First-principles data

Calculations on PtRh in #187 with DFT-HSE06 (remark: without LO-TO splitting) yield a top zone-centre optical mode of 213 cm^-1.

Calculations on CoRh2Ta in #123 with DFT-r2SCAN yield a lowest optical-branch frequency at the BZ center (negative for an imaginary mode) of 130.7 cm^-1.

With DFT-PBEsol, we obtain for Rb2PdH2 in I4/mmm a θD from the mean sound velocity of 168.0 K.

Calculations on Hf2MnRh in #123 with r2SCAN-L yield a ΔEf of -0.6 eV per atom.

Calculations on IrN2 in P21/c (+1.5% uniaxial strain along [100]) with DFT-HSE06 yield a computed Eg (direct) of 1.825 eV, an energy relative to the unstrained structure of 4.920 meV per atom and a uniaxial stress σ (positive in tension) of 11.59 GPa.

With DFT-HSE06, we obtain for CGeNbZr in #187 a N(E) within ~0.2 eV of EF of 0.444 states/eV per atom.

With PET-OMAD-S (machine-learned potential), we obtain for Ga2InNb3Ru6 in #71 a transverse wave speed cT in a polycrystalline solid of 3.246 km/s and a θD from the mean sound velocity of 439.0 K.

With DFT-PBEsol, we obtain for Nb2W in I4/mmm a resistivity–mean free path product in the basal plane of 5.417 10⁻¹⁶ Ω m² and a c-axis resistivity scaling figure of merit (ρ0λ) of 6.865 10⁻¹⁶ Ω m².

Calculations on CuFr2Li2Po4Zn in #21 with mBEEF yield a ΔEf of -0.6 eV per atom.

With PET-MAD-S 1.6 (machine-learned potential), we obtain for CsSeTeY in #160 a V/N of 36 Å³ per atom.

With DFT-PBEsol, we obtain for SrCdS2O8 in R-3 an elastic stiffness c33 of 72.62 GPa, an elastic stiffness c44 of 34.43 GPa, a νH of 0.299, a longitudinal sound velocity vl (polycrystalline) of 4.763 km/s, a transverse wave speed cT in a polycrystalline solid of 2.551 km/s and a θD from the mean sound velocity of 365.8 K.

With PBEsol+SOC, we obtain for CoO2Pb2Se2Zn in #156 (remark: not the ground state) a magnetic moment per atom of 0.4 μB per atom.

Calculations on GaLiNiSr in #160 with DFT-r2SCAN yield a cell length a of 4.269 angstrom, a length of lattice vector c of 15.86 angstrom, a D_calc of 4.439 g cm⁻³ and an avg. NN distance rNN of 2.615 angstrom.

Calculations on C40 TaSi2 in P6422 with DFT-r2SCAN yield a D_calc of 9.108 g cm⁻³, an avg. NN distance rNN of 2.567 angstrom, a cell length a of 4.779 angstrom, a length of lattice vector c of 6.556 angstrom and a mean Ta-site bond distance (CN = 10) of 2.697 angstrom. Experimentally, it has a density of 9140 kg/m³ (C40) and a = 4.784, c = 6.57 Å (hexagonal).

Calculations on AsCs2F6Rb in #225 with mBEEF yield a computed band-gap energy of 5.0 eV.

Calculations on MnPtF6 in R-3 with DFT-r2SCAN yield a magnetic moment per atom of 0.0 μB per atom.

With DFT-PBEsol, we obtain for BeLiP in #166 a θD from the mean sound velocity of 731.7 K.

Calculations on ordered In0.5Ga0.5Se in #31 with PET-OMAD-S (machine-learned potential) yield a shear modulus (VRH average) of 18.48 GPa, a Young's modulus (Voigt–Reuss–Hill average) of 45.76 GPa, a νH of 0.238, a longitudinal sound velocity vl (polycrystalline) of 3.009 km/s, a transverse wave speed cT in a polycrystalline solid of 1.764 km/s and a θD from the mean sound velocity of 202.0 K.

With r2SCAN+rVV10, we obtain for Co5NbTi4 in #123 a ΔEf of -0.4 eV per atom.

Calculations on HfMgZn in #129 with DFT-PBEsol yield a K0 of 71 GPa.

Calculations on LuS4Sc2 in #12 with HSE12s yield a V/N of 21 Å³ per atom.

Calculations on BaINSr in #187 with DFT-r2SCAN yield a lowest optical-branch frequency at the BZ center (negative for an imaginary mode) of 34.13 cm^-1, a mean phonon thermal conductivity κph at a temperature of 300 K of 1.820 W m⁻¹ K⁻¹, a phonon thermal conductivity κph in the plane normal to c at 300 K of 2.053 W m⁻¹ K⁻¹, a lattice thermal conductivity κL along c at 300 K of 1.355 W m⁻¹ K⁻¹ and a directionally averaged lattice thermal conductivity at 300 K without isotope scattering of 1.822 W m⁻¹ K⁻¹.

Calculations on ordered PtTeS0.25Se0.75 in #8 with rVV10 (remark: doubtful) yield a ∠(a, c) of the conventional cell of 91.02 degrees.

Calculations on BeMnO4Zn2 in #121 (using the MgBeZn2O4 cell parameters) with DFT-HSE06 yield a computed band-gap energy of 2.2 eV.

Calculations on In4GaP5 in Imm2 with DFT-PBEsol (remark: doubtful) yield an ε(0) of 14.

With PET-OMat-S (machine-learned potential), we obtain for AuLiScTl in #216 a shear modulus (VRH average) of 34.88 GPa, a Young's modulus (Voigt–Reuss–Hill average) of 90.73 GPa, an elastic stiffness c11 of 94.63 GPa, an elastic stiffness c12 of 66.47 GPa, an elastic stiffness c44 of 62.94 GPa and a νH of 0.301.

With DFT-r2SCAN, we obtain for InN7Sc6 in #139 a lowest optical-branch frequency at the BZ center (negative for an imaginary mode) of 99.86 cm^-1, a mean phonon thermal conductivity κph at a temperature of 300 K of 18.01 W m⁻¹ K⁻¹, a phonon thermal conductivity κph in the plane normal to c at 300 K of 21.62 W m⁻¹ K⁻¹, a lattice thermal conductivity κL along c at 300 K of 10.80 W m⁻¹ K⁻¹ and a directionally averaged lattice thermal conductivity at 300 K without isotope scattering of 18.03 W m⁻¹ K⁻¹.

With DFT-HSE06, we obtain for ScAl3N4 in R3m a computed band-gap energy of 4.2 eV.

Calculations on ordered Al0.2Sc0.6Ga0.2N in #160 with DFT-PBEsol yield a K0 of 222 GPa.

Calculations on GaHfIr in #216 with DFT-PBEsol (remark: without LO-TO splitting) yield a top zone-centre optical mode of 166 cm^-1.

With DFT (LDA), we obtain for In2GaAlSb4 in I-42m a computed Eg (direct) of 0.147 eV.

With DFT-r2SCAN, we obtain for F6HfNb in #225 (remark: doubtful: a missing or small moment may come from starting with too little spin, or none) a N(E) within ~0.2 eV of EF of 1.351 states/eV per atom.